Calculated properties

## Au$_{2}$AgAl in P4/mmm
SOGGA results
near-Fermi-level density of states (DOS, window half-width ≈ 0.2 eV): 0.265 states/eV per atom

## Ru$_{5}$Ni$_{2}$Al$_{7}$ in P4/mmm
DFT (LDA) results
near-Fermi-level density of states (DOS, window half-width ≈ 0.4 eV): 0.572 states/eV per atom

## AuAl in P-31m, Sn substituting for Al, 1 in 18
r²SCAN+SOC results
remark: doubtful: it includes the strain energy of another functional's geometry
substitutional energy: 1.18 eV

## HgZnSeTe in P$\bar{4}$m2
GW (G₀W₀@r²SCAN) results
calculated largest eigenvalue gap in the neighborhood of the Fermi level: 0.548 eV
calculated E$_{gap}$ (HOMO-LUMO): 0.548 eV

## (010) SrRhBi surface in P2$_{1}$/m, thickness t = 11.3 Å
DFT-HSE06 results
near-Fermi-level density of states (DOS, window half-width ≈ 0.2 eV): 0.467 states/eV per atom

## ZrMnGa5 in P4/mmm, neutral Mn vacancy, 28-atom cell, from the pure elements
BEEF-vdW results
remark: doubtful: it includes the strain energy of another functional's geometry
E$_{f}$: 0.00 eV

## (110) Ta$_{4}$Ru$_{3}$Al surface in P4/mmm, thickness t = 6.3 Å
PET-OMAD-S (machine-learned potential) results
surface formation energy: 2.36 J/m2

## (11$\bar{2}$0) Ga$_{3}$Al$_{2}$P$_{2}$Sb$_{3}$ surface in R3m, thickness t = 4.1 Å
DFT-r2SCAN results
surface formation energy: 0.48 J/m2

## IrAg$_{2}$CuAl$_{4}$ in P3m1, nickel substituting for iridium, substitution level 1/4
DFT-HSE06 results
near-Fermi-level density of states (DOS, window half-width ≈ 0.4 eV): 0.196 states/eV per atom

## delafossite PdCoO$_{2}$ in R$\bar{3}$m, calcium substituting for palladium, substitution level 1/7
DFT-r2SCAN results
near-Fermi-level density of states (DOS, window half-width ≈ 0.4 eV): 0.188 states/eV per atom

## Au4In in C2/m, neutral Au-on-In antisite, 30-atom cell, Au-rich
DFT-r2SCAN results
E$_{f}$: 0.07 eV

## MnS2O6F2 in P-3, neutral O vacancy, 33-atom cell, from the pure elements
DFT-HSE06 results
remark: doubtful: it includes the strain energy of another functional's geometry
E$_{f}$: 2.59 eV